First-principles data

Compound & Symmetry & Method & Softest zone-centre optic mode frequency (r²SCAN+U, negative when imaginary) [cm-1] & r2SCAN+U maximum zone-center phonon frequency without the nonanalytic correction [cm-1] & r2SCAN+U frequency of the lowest cell-doubling zone-boundary phonon (imaginary modes listed as negative) [cm-1] & r2SCAN+U most negative phonon frequency (0 if no imaginary modes) [cm-1] & Highest lattice vibrational frequency from r2SCAN with a Hubbard U correction [cm-1] \\
\hline
Sr2CoO4 & I4/mmm & r2SCAN+U, harmonic & 124 & 541 & -266 & -266 & 584 \\